DFT results

Q: What does PET-OMat-S (machine-learned potential) give for KHI2 in I4/mcm ((001) plane strained biaxially by +3%) (remark: without LO-TO splitting)?
A: The ω_max(Γ) is 732 cm-1.

Task: estimate the DFT-r2SCAN result for CSi3 in Pmn21.
Answer: computed energy band gap 0.0 eV

Task: estimate the DFT-PBEsol result for TiNiAg in I4mm.
Answer: density of states N(E) averaged over approximately EF ± 0.2 eV 0.440 states/eV per atom, mean Fermi velocity ⟨vF⟩ 3.690 10⁵ m/s, shear modulus (VRH average) 57.97 GPa, VRH-averaged elastic modulus E 154.8 GPa, elastic tensor component C11 201.3 GPa and elastic tensor component C12 164.8 GPa

Q: What does MACE-MPA-0 (machine-learned potential) give for MgCd3SeTe2S in Pm?
A: The E_f is -0.7 eV per atom.

Q: What does PET-OMat-S (machine-learned potential) give for Ti6AuAs2 in P-62m (remark: without LO-TO splitting)?
A: The ω_max(Γ) is 283 cm-1.

Task: estimate the DFT-PBEsol result for SnGeO4 in I-4m2 (remark: doubtful: two programs disagree under PBEsol).
Answer: mean κ_lat (T = 300 K) 10.92 W/(m·K), phonon thermal conductivity κph in the plane normal to c at room temperature 11.50 W/(m·K), lattice thermal conductivity parallel to c (300 K) 9.766 W/(m·K) and average lattice thermal conductivity of the isotopically pure crystal at room temperature 11.06 W/(m·K)

Task: estimate the GAM result for antiperovskite Mg3NP.
Answer: average volume per atom 15 Å^3/atom

Q: What does DFT-r2SCAN give for TaBiV2O10 in Amm2?
A: The frequency of the lowest Γ-point optical mode (negative values denote imaginary frequencies) is -52.31 cm-1, the ⟨ε∞⟩ is 5.325 and the isotropically averaged refractive index n(λ → ∞) is 2.308.

Q: What does r2SCAN+D3(BJ) give for LaGaO2S in P4mm (remark: doubtful)?
A: The hole conductivity effective mass (directional harmonic mean) is 0.759 m0.

Task: estimate the DFT-PBEsol result for Sc3ZnGa3Ge2 in P-62m.
Answer: elastic tensor component C33 158.2 GPa, elastic tensor component C44 49.76 GPa, ν (Hill average) 0.283, longitudinal wave speed cL in a polycrystal 5.076 km/s, vt (polycrystal) 2.794 km/s and θD from the mean sound velocity 359.2 K

Task: estimate the DFT-PBEsol result for CsRbNa2Ti2O6 in Amm2 (+2.4% strain applied along the [100] axis).
Answer: energy relative to the unstrained structure 5.227 meV atom⁻¹ and applied uniaxial stress (σ > 0 for tension) 4.586 GPa

Q: What does TASK give for Al3InS4Se2 in Cm?
A: The computed energy band gap is 3.4 eV.

Q: What does PET-OMat-S+D3(BJ) (machine-learned potential) give for ScSeCl in Pmmn?
A: The average volume per atom is 24 Å^3/atom.

Task: estimate the DFT-r2SCAN result for LuCuO2 in R-3m ((10-10) plane strained biaxially by +1%) (remark: without LO-TO splitting).
Answer: ω_max(Γ) 674 cm-1

Task: estimate the HISS result for Ge4SSeTe2 in R3m (under an applied pressure of 3 GPa).
Answer: average volume per atom 23 Å^3/atom

Q: What does DFT-r2SCAN give for AgCs2GaF6 in P-3m1?
A: The me* is 0.59 m0.

Task: estimate the SevenNet-0 (machine-learned potential) result for ZrTaFe2 in P4/mmm.
Answer: elastic tensor component C11 234.1 GPa, elastic tensor component C12 155.3 GPa, elastic tensor component C13 137.7 GPa, elastic tensor component C33 226.5 GPa and elastic tensor component C44 -17.06 GPa

Task: estimate the PET-OMat-S (machine-learned potential) result for Y2NiZnSi2 in Pmm2.
Answer: bulk modulus B 92 GPa

Task: estimate the DFT-r2SCAN result for delafossite YCuO2 in R-3m ((11-20) plane strained biaxially by -1%).
Answer: average volume per atom 15 Å^3/atom

Task: estimate the DFT (LDA) result for VFeCoIn in F-43m (remark: not the ground state).
Answer: average volume per atom 12 Å^3/atom

Task: estimate the vdW-DF-C09 result for Mg2NiCu in Fm-3m.
Answer: density of states N(E) averaged over approximately EF ± 0.2 eV 0.421 states/eV per atom and mean Fermi velocity ⟨vF⟩ 7.882 10⁵ m/s

Q: What does DFT-PBEsol give for NaLi3H4 in Pm-3m?
A: The bulk modulus B is 33 GPa.

Task: estimate the AM05+U result for GdCuOSe in P4/nmm (+2.25% strain applied along the [100] axis).
Answer: computed energy band gap 1.7 eV

Q: What does PET-MAD-S 1.6 (machine-learned potential) give for Cs5AgCl4 in I4/mmm (+1.6% [001] uniaxial strain, lateral dimensions fixed) (remark: without LO-TO splitting)?
A: The ω_max(Γ) is 131 cm-1.

Task: estimate the DFT-PBEsol result for BaCaZnIn in F-43m.
Answer: average volume per atom 30 Å^3/atom

Q: What does DFT-r2SCAN give for CaThF6 in Fm-3m?
A: The frequency of the lowest Γ-point optical mode (negative values denote imaginary frequencies) is 19.37 cm-1, the ⟨ε∞⟩ is 1.847, the isotropically averaged refractive index n(λ → ∞) is 1.359 and the double refraction (ne − no) is 0.000.

Q: What does DFT (LDA) give for TiAgAl in P63/mmc (remark: doubtful: it includes the strain energy of another functional's geometry)?
A: The E_f is -0.2 eV per atom.

Q: What does r2SCAN+rVV10 give for ScAlTa2O8 in Cmmm?
A: The hole conductivity effective mass (directional harmonic mean) is 1.923 m0.

Q: What does DFT-r2SCAN give for D022 VAl3 in I4/mmm (+1% biaxial strain in the (110) plane)?
A: The density of states N(E) averaged over approximately EF ± 0.2 eV is 0.217 states/eV per atom, the mean Fermi velocity ⟨vF⟩ is 2.029 10⁵ m/s, the energy relative to the unstrained structure is 3.056 meV atom⁻¹ and the average in-plane stress (tensile positive) is 3.308 GPa.

Q: What does PBEsol+D3(BJ)-ATM give for GaAlBSb3 in Imm2?
A: The E_f is 0.2 eV per atom.

Q: What does r2SCAN+SOC give for Pb2Zn3S3Te2 in R3m?
A: The density of states N(E) averaged over approximately EF ± 0.2 eV is 0.156 states/eV per atom.

Task: estimate the DFT-PBEsol result for NaCl-type SnSe (-1.5% strain applied along the [111] axis).
Answer: energy relative to the unstrained structure 0.987 meV atom⁻¹ and applied uniaxial stress (σ > 0 for tension) -0.732 GPa